Calculated properties

Task: estimate the HSE06 result for ZrAuAl (space group P63/mmc) (remark: without LO-TO splitting).
Answer: highest zone-center phonon frequency 335 cm-1

Task: estimate the r²SCAN result for Y2Cu2GeSn (space group P-6m2) (in the unit cell of La2Cu2GeSn) (remark: without LO-TO splitting).
Answer: highest zone-center phonon frequency 203 cm-1

Q: What does r²SCAN give for Be2Zn3S4Se (space group I-4m2) (remark: without LO-TO splitting)?
A: The highest zone-center phonon frequency is 593 cm-1.

Task: estimate the r²SCAN result for SrAuAs (space group P-6m2) (in the unit cell of SrAuP) (remark: without LO-TO splitting).
Answer: highest zone-center phonon frequency 201 cm-1